Compound, Space group, System, Method, Remark, Result
V2GaC, P63/mmc, -, HSE12s, -, N(E) within ~0.2 eV of EF 0.473 states/eV per atom
rhombohedral MoS2, -, at 2 GPa, rev-vdW-DF2, -, theoretical min. direct gap 1.781 eV
Ca2Zn3S4Se, No. 119, -, PBEsol, -, conduction-band effective mass 0.25 m_e
Cs2TiBr4Cl2, No. 139, -, PET-OMat-S (machine-learned potential), -, mean atomic volume 36.3 Å³ per atom
Y2HfNiCu2Al3, No. 38, -, SevenNet-l3i5 (machine-learned potential), -, bulk modulus B 92 GPa
Ba2PtAu, No. 38, -, r2SCAN+SOC, -, theoretical band gap 0.00 eV
Hf3TaC2N2, No. 123, -, HSE06, -, ΔEf -1.35 eV atom⁻¹
Zn6SSe2Te3, No. 6, -, PBEsol, doubtful, average high-frequency dielectric constant 8.238; zero-frequency electronic refractive index (directional average) 2.870
In2Ga4AsN3Sb2, P1, -, HSE06, doubtful: it includes the strain energy of another functional's geometry, "E_mix (ref. InGa2As2Sb and InGa2N2Sb, both Cm) 19.37 meV per atom"
ordered In2STe1.5Se0.5, No. 1, -, HSE06, -, theoretical band gap 1.89 eV
RbIrSe2, No. 166, -, HSE06, -, theoretical min. direct gap 2.139 eV
CdPbTeO6, No. 149, -, MACE-MPA-0 (machine-learned potential), -, lowest zone-center optical phonon frequency (negative if imaginary) 82.40 cm^-1
ordered LiMg0.5Hg0.5Sb, No. 115, -, PET-OMAD-S (machine-learned potential), without LO-TO splitting, ω_max(Γ) 306 cm^-1
CuIn4AlTe8, P-42m, -, HSE06, -, theoretical band gap 1.18 eV
Cs2O8IBr, I-4m2, +1.5% biaxial strain in the (001) plane, r2SCAN, -, relative change in the (001) interplanar spacing -1.046 %
MgAg2SiS4, No. 121, -, PBEsol, -, conduction-band effective mass 0.22 m_e
NbAsP, No. 129, -, OFR2, -, theoretical band gap 0.00 eV
Pd2LiCd5, No. 65, -, HSE06, doubtful: it relaxed to a cell whose proportions differ from the given one's by over 8%, mean atomic volume 18.1 Å³ per atom
LaYCo, Immm, -, PBEsol, -, ΔEf -0.12 eV atom⁻¹
Cd4MgZnSe5Te, No. 8, -, r2SCAN-L, doubtful: it includes the strain energy of another functional's geometry, ΔEf -0.77 eV atom⁻¹
GePdNi2Si2, No. 99, -, PBEsol, -, N(E) within ~0.2 eV of EF 0.466 states/eV per atom; G_VRH 34.51 GPa; VRH Young's modulus 96.47 GPa; single-crystal elastic constant C11 204.7 GPa; single-crystal elastic constant C12 105.9 GPa; single-crystal elastic constant C13 135.3 GPa
LiY2AuO2Te2, No. 115, +0.8% uniaxial strain along [100], HISS, -, theoretical min. direct gap 2.385 eV; strain energy 0.489 meV per atom; σ_uniaxial (tensile > 0) 0.990 GPa
ordered ZnSe0.25Te0.75, No. 156, -, evGW@r2SCAN, -, theoretical min. direct gap 2.017 eV
InAl2GaAsBi3, No. 6, at 1 GPa, HSE06, -, mean atomic volume 30.4 Å³ per atom
hcp Ni, -, +3% shear strain between [1-100] and [11-20], PBEsol, -, lowest zone-center optical phonon frequency (negative if imaginary) 139.1 cm^-1
NaCsTa2S4, P-3m1, -, r2SCAN, -, volumetric mass density 6.708 g/cm^3; mean nearest-neighbor separation 2.655 angstrom; a 3.451 angstrom; lattice parameter c 15.50 angstrom; ⟨d⟩ from the Cs site to its 6 NNs 3.371 angstrom
InGa6As5Sb2, No. 44, -2% biaxial strain in the (001) plane, PET-OMAD-S (machine-learned potential), -, lowest zone-center optical phonon frequency (negative if imaginary) 33.32 cm^-1
VCuPd2, No. 119, -, PBEsol, -, single-crystal elastic constant C12 187.4 GPa; single-crystal elastic constant C13 151.3 GPa; single-crystal elastic constant C33 291.3 GPa; single-crystal elastic constant C44 99.44 GPa; largest on-site spin moment 0.993 μ_B; Poisson's ratio νH in the Hill approximation 0.331
MgGaTlSe2Te2, No. 5, +3% shear strain between [001] and [010], r2SCAN, -, lowest zone-center optical phonon frequency (negative if imaginary) 50.62 cm^-1
FeCo2PdN, No. 123, +2.25% shear strain between [110] and [001], PBEsol, without LO-TO splitting, ω_max(Γ) 618 cm^-1
WMo8, I4/mmm, +2.4% biaxial strain in the (100) plane, r2SCAN, -, lowest zone-center optical phonon frequency (negative if imaginary) 115.5 cm^-1
Cd3SnS3Te, No. 160, -, HSE06, -, ΔEf -0.56 eV atom⁻¹